{"formula": "CrNb", "sg": "Pm3̄m", "xc": "rVV10", "C44 [GPa]": 41.40, "Poisson's ratio (Voigt–Reuss–Hill average)": 0.364, "longitudinal wave velocity of the polycrystalline aggregate [km s⁻¹]": 5.990, "vt (polycrystal) [km s⁻¹]": 2.770, "ΘD (elastic) [K]": 375.7}
{"formula": "4H-CSi", "case": "Ag_Si defect (site 1 of 2), substituted fraction x = 1/16", "xc": "TASK", "remark": "doubtful: the moment doesn't fit the electron count, so bands are partly filled on this k-mesh", "net spin magnetic moment per cell [μ_B]": 1.438, "maximum local spin moment [μ_B]": 0.217}
{"formula": "Ta4FeRh", "case": "(101) film, about 8 Å thick", "xc": "DFT-r2SCAN", "average DOS within approximately ±0.2 eV of the Fermi level [states/eV per atom]": 0.999}
{"formula": "Al₂BaPt₂ (1 0 0)", "sg": "P4/nmm", "case": "11.1-Å-thick slab", "xc": "DFT-r2SCAN", "average DOS within approximately ±0.2 eV of the Fermi level [states/eV per atom]": 0.492}
{"formula": "Cs2PtH4", "sg": "P42/mnm", "case": "(100) surface, 12.2 Å film", "xc": "DFT-HSE06", "γ_surf [J m-2]": 0.16}
{"formula": "CdHgSe₃Zn (0 1 0)", "sg": "Cm", "case": "8.4-Å-thick slab", "xc": "DFT-HSE06", "electron affinity χ [eV]": 4.14}
{"formula": "Co₂NiSi₅Ta", "sg": "P3m1", "xc": "DFT-PBEsol", "cell volume per atom [Å3/atom]": 13.4}
{"formula": "Ag₂Au", "sg": "I4/mmm", "case": "Ag_Au⁰ defect, 27-atom host supercell, Au-rich regime", "xc": "DFT-r2SCAN", "formation enthalpy [eV]": 0.17}
{"formula": "ordered InP₀.₂₅As₀.₂₅Sb₀.₅", "sg": "P3m1", "xc": "r2SCAN0", "calculated maximum bandgap in the neighbourhood of the Fermi energy [eV]": 0.315, "calculated HOMO-LUMO gap [eV]": 0.315}
{"formula": "ordered In₀.₅Ga₀.₅P₀.₅As₀.₅", "sg": "P4̄m2", "case": "P_As⁰ defect, relative to the pure elements, supercell of 32 atoms", "xc": "PET-OMat-S (machine-learned potential)", "formation enthalpy [eV]": -0.08}
{"formula": "Rh4CuAl5", "sg": "P4/mmm", "case": "(110) surface, 8.4 Å film", "xc": "DFT-PBEsol", "calculated bandgap [eV]": 0.00}
{"formula": "Ag₂CaIn", "sg": "P6₃/mmc", "xc": "DFT-HSE06", "average DOS within approximately ±0.2 eV of the Fermi level [states/eV per atom]": 0.361}
{"formula": "Cs₂F₄O₂Te", "sg": "C2/m", "xc": "SevenNet-l3i5 (machine-learned potential)", "E_form [eV atom⁻¹]": -2.10}
{"formula": "AgPd₃", "sg": "Pm3̄m", "xc": "SevenNet-0 (machine-learned potential)", "E_form [eV atom⁻¹]": -0.01}
{"formula": "CoV₁₀ (1 1 0)", "sg": "C2/m", "case": "7.7-Å-thick slab", "xc": "DFT-HSE06", "calculated bandgap [eV]": 0.00}
{"formula": "CoRh (1 0 1)", "sg": "P4/mmm", "case": "10.5-Å-thick slab", "xc": "DFT-r2SCAN", "average nearest-neighbour interatomic distance [angstrom]": 2.517, "film thickness measured between the outermost atomic centers [angstrom]": 8.545, "minimum interatomic distance [angstrom]": 2.460}
{"formula": "Ba₂O₈SrV₂", "sg": "R3̄m", "xc": "DFT-r2SCAN", "cell volume per atom [Å3/atom]": 15.4}
{"formula": "Al₆Ni₃Pt", "sg": "P3m1", "xc": "MACE-MPA-0 (machine-learned potential)", "bulk modulus K [GPa]": 145}
{"formula": "Cr₃V₄", "sg": "Cm", "xc": "MS-PBEl", "remark": "doubtful: it includes the strain energy of another functional's geometry", "E_form [eV atom⁻¹]": 0.00}
{"formula": "BiRhSr (0 1 0)", "sg": "P2₁/m", "case": "9.0-Å-thick slab", "xc": "HSEsol", "remark": "doubtful: it includes the strain energy of another functional's geometry", "γ_surf [J m-2]": 0.98}
{"formula": "WZn₆", "sg": "Fm3̄m", "xc": "DFT (LDA)", "remark": "doubtful", "average DOS within approximately ±0.4 eV of the Fermi level [states/eV per atom]": 0.572}
{"formula": "C₂ScTa", "sg": "Pmmn", "case": "V_Sc⁰ defect, supercell size: 32 atoms", "xc": "DFT-PBEsol", "average DOS within approximately ±0.4 eV of the Fermi level [states/eV per atom]": 0.252}
{"formula": "Ba₃NaO₆Sb", "sg": "R3̄c", "case": "V_Sb⁰ defect, relative to the pure elements, supercell of 44 atoms", "xc": "MACE-MPA-0+D3(BJ) (machine-learned potential)", "formation enthalpy [eV]": 11.68}
{"formula": "ordered HgSe₀.₂Te₀.₈ (1 0 0)", "sg": "I4̄", "case": "20.3-Å-thick slab", "xc": "HSE12s", "ionization potential (IP) [eV]": 5.48}
{"formula": "CN₄Nb₃Ti₂", "sg": "P6̄m2", "xc": "SG4", "average DOS within approximately ±0.4 eV of the Fermi level [states/eV per atom]": 0.494}
{"formula": "AgBiCu₂F₈", "sg": "I422", "case": "Fe_Cu defect, substituted fraction x = 1/4", "xc": "HISS", "calculated HOMO-LUMO gap [eV]": 2.983, "net spin magnetic moment per cell [μ_B]": 7, "maximum local spin moment [μ_B]": 3.546}
{"formula": "CaSb2O4", "sg": "C2/m", "xc": "SevenNet-l3i5 (machine-learned potential)", "remark": "doubtful: it relaxed to a cell whose proportions differ from the given one's by over 8%", "VRH shear modulus G [GPa]": 17.29, "isotropic Young's modulus in the Voigt–Reuss–Hill (VRH) scheme [GPa]": 41.24, "Poisson's ratio (Voigt–Reuss–Hill average)": 0.193, "longitudinal wave velocity of the polycrystalline aggregate [km s⁻¹]": 3.092, "vt (polycrystal) [km s⁻¹]": 1.907, "ΘD (elastic) [K]": 242.0}
{"formula": "BiO₃V (1 0 0)", "sg": "Pnma", "case": "11.2-Å-thick slab", "xc": "DFT-HSE06", "remark": "doubtful: this k-mesh is coarse for a metal", "electron affinity χ [eV]": 2.96}
{"formula": "K2AgVS4", "sg": "Fddd", "xc": "DFT-PBEsol", "E_form [eV atom⁻¹]": -0.97}
{"formula": "α-Ga2O3", "sg": "R-3c", "case": "W substituting for Ga, 1 in 16", "xc": "DFT-PBEsol", "net spin magnetic moment per cell [μ_B]": 2.926, "maximum local spin moment [μ_B]": 1.462}
{"formula": "Al₈Co₅CuNi₂", "sg": "Amm2", "xc": "MACE-MPA-0 (machine-learned potential)", "bulk modulus K [GPa]": 175}
{"formula": "Al₂C₃TaTi₄", "sg": "R3m", "case": "S_C defect (site 3 of 3), substituted fraction x = 1/12", "xc": "DFT-r2SCAN", "energy of substitution [eV]": -0.07}